Simulation summary

crystal, symmetry, system, functional, remark, E_form [eV atom⁻¹]
HfVSe3Te, Pm, spins ferromagnetic, r2SCAN+D3(BJ), doubtful: it includes the strain energy of another functional's geometry, -1.05